[r2SCAN+U] Ag3CuF7 (space group Cc, #9): net spin moment = 0.00 μB per atom
[r²SCAN] Br3ClMo (space group C2/m, #12): Curie–Weiss temperature = 147 K